DFT (PBEsol) run on Zn2Mg2STe3 (Cm) finished: electron effective mass = 0.16 m_e
DFT (r2SCAN) run on CdZn3SeSTe2 (Cm) finished: electron effective mass = 0.13 m_e
rev-vdW-DF2 run on brucite MgH2O2, 2D slab, number of layers: 1 finished: electron effective mass = 0.75 m_e
r2SCAN+D3(BJ) run on Sb3GaSe2S2Te2 (Cm) finished: electron effective mass = 0.36 m_e
PBE+D3 run on Bi4S3Se3 (C2/m) finished: electron effective mass = 0.15 m_e
DFT (PBE) run on GaAl2As3 (P1) finished: electron effective mass = 0.11 m_e
mBJ run on MgSn2Pb2Se3Te2 (Cm) finished: electron effective mass = 0.31 m_e
DFT (PBE) run on GaAlSiO5 (Pc) finished: electron effective mass = 0.40 m_e
PBE+D3 run on germanium phosphide (C2/m), 2D slab, 2 layers thick finished: electron effective mass = 0.31 m_e
DFT (LDA) run on Al2Ga2InAs5 (R3m) (remark: doubtful: the gap is so narrow that the bands may be inverted) finished: electron effective mass = 0.04 m_e
PBEsol+D3 run on AlGa2P2As (P3m1) finished: electron effective mass = 0.10 m_e
DFT (r2SCAN) run on Cs6OBrCl3 (R-3c) finished: electron effective mass = 0.41 m_e
DFT (PBEsol) run on NaLiY2Se4 (C2/m) (remark: doubtful) finished: electron effective mass = 0.46 m_e
mBJ run on InAlGa2Li4O8 (C2) finished: electron effective mass = 0.55 m_e
DFT (LDA) run on Sn5S9Se (Cm) finished: electron effective mass = 0.36 m_e
DFT (PBEsol) run on AlIn2Sc2N5 (C2/m) finished: electron effective mass = 0.51 m_e